DFT results

Task: estimate the DFT-r2SCAN result for tetragonal RuCaO4 (I41/a, No. 88) ((001) in-plane biaxial strain of +0.5%).
Answer: wavenumber of the lowest-lying optical phonon at the Brillouin zone centre (negative if imaginary) 70.97 cm-1

Task: estimate the PET-OMat-S (machine-learned potential) result for TiAg (Pmma).
Answer: wavenumber of the lowest-lying optical phonon at the Brillouin zone centre (negative if imaginary) 89.58 cm-1

Task: estimate the DFT-HSE06 result for tetragonal AlBAs2 (P-4m2, No. 115) ((001) in-plane biaxial strain of -1.5%).
Answer: wavenumber of the lowest-lying optical phonon at the Brillouin zone centre (negative if imaginary) 78.96 cm-1

Q: What does DFT-r2SCAN give for chalcopyrite AlAgS2 (ε_biax = +2.4% in the (001) plane, all other strains zero)?
A: The wavenumber of the lowest-lying optical phonon at the Brillouin zone centre (negative if imaginary) is 40.10 cm-1.

Task: estimate the DFT-HSE06 result for orthorhombic AgNa2Cl3 (Immm, No. 71) ((001) in-plane biaxial strain of +2%).
Answer: wavenumber of the lowest-lying optical phonon at the Brillouin zone centre (negative if imaginary) 48.18 cm-1

Task: estimate the MACE-MPA-0 (machine-learned potential) result for tetragonal Pt4GeSi (P4/mmm, No. 123).
Answer: wavenumber of the lowest-lying optical phonon at the Brillouin zone centre (negative if imaginary) 71.69 cm-1

Task: estimate the r²SCAN+D3(BJ) result for trigonal Mg2H2O3 (P-3m1, No. 164).
Answer: wavenumber of the lowest-lying optical phonon at the Brillouin zone centre (negative if imaginary) 153.1 cm-1

Task: estimate the PET-OMAD-S (machine-learned potential) result for orthorhombic Sc2CaO4 (Cmcm, No. 63).
Answer: wavenumber of the lowest-lying optical phonon at the Brillouin zone centre (negative if imaginary) 88.21 cm-1, lattice thermal conductivity at room temperature, averaged over x, y and z 9.408 W/mK and directionally averaged lattice thermal conductivity at room temperature without isotope scattering 9.448 W/mK

Task: estimate the HSE12 result for tetragonal InZrSc (I4mm, No. 107).
Answer: wavenumber of the lowest-lying optical phonon at the Brillouin zone centre (negative if imaginary) 130.1 cm-1

Task: estimate the DFT-r2SCAN result for tetragonal BiAgF4 (I41/amd, No. 141) (ε_biax = +2.4% in the (001) plane, all other strains zero).
Answer: wavenumber of the lowest-lying optical phonon at the Brillouin zone centre (negative if imaginary) -48.01 cm-1

Task: estimate the PET-OMat-S (machine-learned potential) result for orthorhombic CdP2 (Pna21, No. 33).
Answer: wavenumber of the lowest-lying optical phonon at the Brillouin zone centre (negative if imaginary) 56.63 cm-1

Q: What does DFT-PBEsol give for CsBrCl2 (R-3m)?
A: The wavenumber of the lowest-lying optical phonon at the Brillouin zone centre (negative if imaginary) is 53.24 cm-1, the direction-averaged optical dielectric constant is 3.443, the orientationally averaged refractive index in the long-wavelength limit is 1.855 and the extraordinary minus ordinary refractive index is 0.569.